{"formula": "La4Ir2In5", "sg": "P2/m", "xc": "r2SCAN", "remark": "metallic, and in good metals electrons carry most of the heat", "B/G ratio": 2.40, "compressional wave velocity [km s⁻¹]": 3.39, "transverse wave speed c_T [km s⁻¹]": 1.75, "average elastic wave velocity v_m [km s⁻¹]": 1.96, "Debye temp. [K]": 194, "minimum lattice thermal conductivity [W/(m·K)]": 0.42}
{"formula": "NbVGeC", "sg": "P-3m1", "xc": "r2SCAN", "remark": "metallic, and in good metals electrons carry most of the heat", "B/G ratio": 1.92, "compressional wave velocity [km s⁻¹]": 6.74, "transverse wave speed c_T [km s⁻¹]": 3.73, "average elastic wave velocity v_m [km s⁻¹]": 4.16, "Debye temp. [K]": 526, "minimum lattice thermal conductivity [W/(m·K)]": 1.4}
{"formula": "hafnium titanium germanide (HfTi2Ge)", "sg": "Cmcm", "xc": "r2SCAN", "remark": "metallic, and in good metals electrons carry most of the heat", "B/G ratio": 1.78, "compressional wave velocity [km s⁻¹]": 5.29, "transverse wave speed c_T [km s⁻¹]": 3.00, "average elastic wave velocity v_m [km s⁻¹]": 3.34, "Debye temp. [K]": 381, "minimum lattice thermal conductivity [W/(m·K)]": 0.93}
{"formula": "SrC2O4·H2O", "sg": "P-1", "xc": "r2SCAN", "B/G ratio": 2.37, "compressional wave velocity [km s⁻¹]": 4.45, "transverse wave speed c_T [km s⁻¹]": 2.31, "average elastic wave velocity v_m [km s⁻¹]": 2.59, "Debye temp. [K]": 334, "minimum lattice thermal conductivity [W/(m·K)]": 0.95}
{"formula": "Pd-Pt-Ag compound Pd4Pt2Ag", "sg": "R-3m", "xc": "r2SCAN", "remark": "metallic, and in good metals electrons carry most of the heat", "B/G ratio": 3.36, "compressional wave velocity [km s⁻¹]": 4.31, "transverse wave speed c_T [km s⁻¹]": 1.99, "average elastic wave velocity v_m [km s⁻¹]": 2.24, "Debye temp. [K]": 269, "minimum lattice thermal conductivity [W/(m·K)]": 0.75}
{"formula": "calcium copper fluoride (CaCuF4)", "sg": "I4/mcm", "xc": "r2SCAN", "B/G ratio": 2.28, "compressional wave velocity [km s⁻¹]": 5.90, "transverse wave speed c_T [km s⁻¹]": 3.11, "average elastic wave velocity v_m [km s⁻¹]": 3.47, "Debye temp. [K]": 446, "minimum lattice thermal conductivity [W/(m·K)]": 1.3}
{"formula": "lanthanum magnesium platinum germanide (La2MgPt3Ge4)", "sg": "P-4m2", "xc": "r2SCAN", "remark": "metallic, and in good metals electrons carry most of the heat", "B/G ratio": 2.42, "compressional wave velocity [km s⁻¹]": 4.30, "transverse wave speed c_T [km s⁻¹]": 2.22, "average elastic wave velocity v_m [km s⁻¹]": 2.48, "Debye temp. [K]": 273, "minimum lattice thermal conductivity [W/(m·K)]": 0.66}
{"formula": "FeInTeO6", "sg": "P42nm", "xc": "r²SCAN+U", "B/G ratio": 2.19, "compressional wave velocity [km s⁻¹]": 7.03, "transverse wave speed c_T [km s⁻¹]": 3.75, "average elastic wave velocity v_m [km s⁻¹]": 4.19, "Debye temp. [K]": 551, "minimum lattice thermal conductivity [W/(m·K)]": 1.6}
{"formula": "calcium zinc fluoride (CaZnF4)", "sg": "I41/amd", "xc": "r2SCAN", "B/G ratio": 4.88, "compressional wave velocity [km s⁻¹]": 5.21, "transverse wave speed c_T [km s⁻¹]": 2.09, "average elastic wave velocity v_m [km s⁻¹]": 2.37, "Debye temp. [K]": 288, "minimum lattice thermal conductivity [W/(m·K)]": 0.87}
{"formula": "C10H12CuN4O4", "sg": "P21/c", "xc": "r²SCAN+rVV10", "B/G ratio": 1.97, "compressional wave velocity [km s⁻¹]": 4.06, "transverse wave speed c_T [km s⁻¹]": 2.23, "average elastic wave velocity v_m [km s⁻¹]": 2.49, "Debye temp. [K]": 352, "minimum lattice thermal conductivity [W/(m·K)]": 1.1}
{"formula": "titanium vanadium oxide (TiVO3)", "sg": "R-3", "xc": "r²SCAN+U", "B/G ratio": 2.13, "compressional wave velocity [km s⁻¹]": 8.15, "transverse wave speed c_T [km s⁻¹]": 4.38, "average elastic wave velocity v_m [km s⁻¹]": 4.89, "Debye temp. [K]": 665, "minimum lattice thermal conductivity [W/(m·K)]": 2.0}
{"formula": "calcium palladium phosphide (CaPdP)", "sg": "P-6m2", "xc": "r2SCAN", "B/G ratio": 2.34, "compressional wave velocity [km s⁻¹]": 5.25, "transverse wave speed c_T [km s⁻¹]": 2.74, "average elastic wave velocity v_m [km s⁻¹]": 3.06, "Debye temp. [K]": 337, "minimum lattice thermal conductivity [W/(m·K)]": 0.81}
{"formula": "Ba-Pt-Zn-Sn compound BaPtZnSn2", "sg": "P4/nmm", "xc": "r2SCAN", "remark": "metallic, and in good metals electrons carry most of the heat", "B/G ratio": 2.34, "compressional wave velocity [km s⁻¹]": 3.56, "transverse wave speed c_T [km s⁻¹]": 1.86, "average elastic wave velocity v_m [km s⁻¹]": 2.08, "Debye temp. [K]": 212, "minimum lattice thermal conductivity [W/(m·K)]": 0.48}
{"formula": "hafnium niobium silicide (HfNbSi)", "sg": "P4/nmm", "xc": "r2SCAN", "remark": "metallic, and in good metals electrons carry most of the heat", "B/G ratio": 3.19, "compressional wave velocity [km s⁻¹]": 5.02, "transverse wave speed c_T [km s⁻¹]": 2.36, "average elastic wave velocity v_m [km s⁻¹]": 2.66, "Debye temp. [K]": 303, "minimum lattice thermal conductivity [W/(m·K)]": 0.80}
{"formula": "zirconium vanadium oxide (Zr11VO24)", "sg": "Pmm2", "xc": "r²SCAN+U", "B/G ratio": 3.40, "compressional wave velocity [km s⁻¹]": 6.72, "transverse wave speed c_T [km s⁻¹]": 3.09, "average elastic wave velocity v_m [km s⁻¹]": 3.48, "Debye temp. [K]": 463, "minimum lattice thermal conductivity [W/(m·K)]": 1.4}
{"formula": "MgV4O10", "sg": "P-1", "xc": "r²SCAN+U", "B/G ratio": 1.41, "compressional wave velocity [km s⁻¹]": 6.31, "transverse wave speed c_T [km s⁻¹]": 3.81, "average elastic wave velocity v_m [km s⁻¹]": 4.21, "Debye temp. [K]": 545, "minimum lattice thermal conductivity [W/(m·K)]": 1.5}
{"formula": "lead silicofluoride", "sg": "R-3m", "xc": "r2SCAN", "B/G ratio": 2.74, "compressional wave velocity [km s⁻¹]": 4.27, "transverse wave speed c_T [km s⁻¹]": 2.12, "average elastic wave velocity v_m [km s⁻¹]": 2.37, "Debye temp. [K]": 308, "minimum lattice thermal conductivity [W/(m·K)]": 0.90}
{"formula": "Pd2AsO4", "sg": "P-1", "xc": "r2SCAN", "remark": "metallic, and in good metals electrons carry most of the heat", "B/G ratio": 1.53, "compressional wave velocity [km s⁻¹]": 4.07, "transverse wave speed c_T [km s⁻¹]": 2.41, "average elastic wave velocity v_m [km s⁻¹]": 2.67, "Debye temp. [K]": 337, "minimum lattice thermal conductivity [W/(m·K)]": 0.89}
{"formula": "Hf-Zr-Ta-Co compound Hf2ZrTaCo8", "sg": "R3m", "xc": "r2SCAN", "remark": "metallic, and in good metals electrons carry most of the heat", "B/G ratio": 2.25, "compressional wave velocity [km s⁻¹]": 5.20, "transverse wave speed c_T [km s⁻¹]": 2.75, "average elastic wave velocity v_m [km s⁻¹]": 3.07, "Debye temp. [K]": 384, "minimum lattice thermal conductivity [W/(m·K)]": 1.0}
{"formula": "cuspidine-type Nd4Al2O9", "xc": "r2SCAN", "B/G ratio": 2.07, "compressional wave velocity [km s⁻¹]": 6.09, "transverse wave speed c_T [km s⁻¹]": 3.30, "average elastic wave velocity v_m [km s⁻¹]": 3.68, "Debye temp. [K]": 444, "minimum lattice thermal conductivity [W/(m·K)]": 1.2}
{"formula": "Y4ZnSeS2", "sg": "P2/m", "xc": "r2SCAN", "remark": "metallic, and in good metals electrons carry most of the heat", "B/G ratio": 1.74, "compressional wave velocity [km s⁻¹]": 5.20, "transverse wave speed c_T [km s⁻¹]": 2.97, "average elastic wave velocity v_m [km s⁻¹]": 3.30, "Debye temp. [K]": 346, "minimum lattice thermal conductivity [W/(m·K)]": 0.77}
{"formula": "Y12Cu6Al", "sg": "Im-3", "xc": "r2SCAN", "remark": "metallic, and in good metals electrons carry most of the heat", "B/G ratio": 1.96, "compressional wave velocity [km s⁻¹]": 4.38, "transverse wave speed c_T [km s⁻¹]": 2.41, "average elastic wave velocity v_m [km s⁻¹]": 2.69, "Debye temp. [K]": 273, "minimum lattice thermal conductivity [W/(m·K)]": 0.60}
{"formula": "AgAuF5", "sg": "C2/c", "xc": "r²SCAN+rVV10", "B/G ratio": 2.99, "compressional wave velocity [km s⁻¹]": 2.72, "transverse wave speed c_T [km s⁻¹]": 1.31, "average elastic wave velocity v_m [km s⁻¹]": 1.47, "Debye temp. [K]": 185, "minimum lattice thermal conductivity [W/(m·K)]": 0.53}
{"formula": "Ba2RhOF6", "sg": "Cc", "xc": "r2SCAN", "B/G ratio": 2.17, "compressional wave velocity [km s⁻¹]": 4.41, "transverse wave speed c_T [km s⁻¹]": 2.36, "average elastic wave velocity v_m [km s⁻¹]": 2.63, "Debye temp. [K]": 315, "minimum lattice thermal conductivity [W/(m·K)]": 0.82}